{"formula": "Ta5W5Mo2", "sg": "C2/m", "xc": "r2SCAN", "rigidity modulus [GPa]": 100, "modulus of elasticity in tension [GPa]": 265}
{"formula": "kappa-Co3AlC", "sg": "Pm-3m", "xc": "r2SCAN", "rigidity modulus [GPa]": 122, "modulus of elasticity in tension [GPa]": 310}
{"formula": "MgAgAs-type LuNiSb", "xc": "r2SCAN", "rigidity modulus [GPa]": 69, "modulus of elasticity in tension [GPa]": 169}
{"formula": "orthorhombic LaVO3", "xc": "r²SCAN+U+rVV10", "rigidity modulus [GPa]": 47, "modulus of elasticity in tension [GPa]": 131}
{"formula": "KTb2CuS4", "sg": "Cmcm", "xc": "r²SCAN+rVV10", "rigidity modulus [GPa]": 36, "modulus of elasticity in tension [GPa]": 89}
{"formula": "AlIr2O6", "sg": "P42/mnm", "xc": "r2SCAN", "rigidity modulus [GPa]": 125, "modulus of elasticity in tension [GPa]": 325}
{"formula": "Sc4Sb3Se", "sg": "Cmmm", "xc": "r2SCAN", "rigidity modulus [GPa]": 45, "modulus of elasticity in tension [GPa]": 113}
{"formula": "Y3Cu4Sn4", "sg": "Immm", "xc": "r²SCAN+rVV10", "rigidity modulus [GPa]": 54, "modulus of elasticity in tension [GPa]": 136}
{"formula": "ZrTiIr", "sg": "Imma", "xc": "r2SCAN", "rigidity modulus [GPa]": 83, "modulus of elasticity in tension [GPa]": 216}
{"formula": "W3Al2Si4", "sg": "C2", "xc": "r2SCAN", "rigidity modulus [GPa]": 155, "modulus of elasticity in tension [GPa]": 376}
{"formula": "cubic CdSe", "sg": "F-43m", "xc": "r2SCAN", "rigidity modulus [GPa]": 15, "modulus of elasticity in tension [GPa]": 42, "measured": "CdSe (F-43m): Young's modulus = 53 GPa (film, on GaSb (211)B substrate, nanoindentation); CdSe (P63mc): shear modulus = 15.3 GPa"}
{"formula": "Ir2ZnAl", "sg": "P4/mmm", "xc": "r2SCAN", "rigidity modulus [GPa]": 124, "modulus of elasticity in tension [GPa]": 318}
{"formula": "V8C7", "sg": "P4332", "xc": "LDA", "rigidity modulus [GPa]": 205, "modulus of elasticity in tension [GPa]": 496}
{"formula": "Cs6OCl4", "sg": "R-3c", "xc": "r2SCAN", "rigidity modulus [GPa]": 7, "modulus of elasticity in tension [GPa]": 19}
{"formula": "MnFeCo2", "sg": "Fm-3m", "xc": "r2SCAN", "rigidity modulus [GPa]": 125, "modulus of elasticity in tension [GPa]": 310}
{"formula": "monoclinic ZrO2", "sg": "P21/c", "xc": "r2SCAN", "rigidity modulus [GPa]": 92, "modulus of elasticity in tension [GPa]": 237, "measured": "shear modulus = 96 GPa (monoclinic, polycrystal, 298 K), Young's modulus = 240 GPa (monoclinic, ceramic)"}